DFT results

Compound, Case, Theory, Remark, Result
"transfer of a (CH3)3CN ligand from adsorbed Mo((CH3)3CN)2(N(CH3)2)2 to the Mo(321) surface, giving Mo((CH3)3CN)(N(CH3)2)2* + (CH3)3CN*, with 16.2 B atoms per nm² already adsorbed", A = 1.67 nm², harmonic transition-state theory on rev-vdW-DF2, "this method missed its lab check on clean surfaces' barriers; the barrier may be far too high, as the path may not begin at the reactant's lowest pose; the surface itself rearranges; only an estimate, as no saddle converged; may be too fast, as any rise to the separated fragments isn't counted", log10 of the reactive sticking probability at 300 °C 0.0
reaction Ir(cod)(Cp)* → Ir(Cp)* + cod* on Ir(111) precovered with 7.4 O per nm², "1.61 nm² cell, cod: 1,5-cyclooctadiene", harmonic transition-state theory on r2SCAN+rVV10//rev-vdW-DF2, "the same calculation in rev-vdW-DF2 missed its lab check on clean surfaces' barriers; any barrier to entering the layer is left out; DFT didn't follow the whole path; may be too fast, as any rise to the separated fragments isn't counted", "log10(sr) at 300 °C, with sr the reactive sticking coefficient without blocking by the layer -2.9"
reaction Ru(dmpd)2* → Ru(CH3C(CH)CHC(CH2)CH3)(dmpd)* + H* on Ru(0001) precovered with 1.3 dmpd per nm², "1.59 nm² cell, dmpd: 2,4-dimethylpentadienyl", harmonic transition-state theory on r2SCAN+rVV10//rev-vdW-DF2, "the same calculation in rev-vdW-DF2 missed its lab check on clean surfaces' barriers; any barrier to entering the layer is left out; may be too fast, as any rise to the separated fragments isn't counted", "log10(sr) at 300 °C, with sr the reactive sticking coefficient without blocking by the layer 0.0"
dissociation of adsorbed Rh(CH2CHCH2)(CO)2 into adsorbed Rh(CH2CHCH)(CO)2 and H on CH2CHCH2-precovered Rh(211) (1.9 CH2CHCH2 per nm²), A = 1.07 nm², harmonic transition-state theory on RPBE//rev-vdW-DF2, "may be too fast, as any rise to the separated fragments isn't counted", "log10(sr) at 300 °C, with sr the reactive sticking coefficient without blocking by the layer -1.1"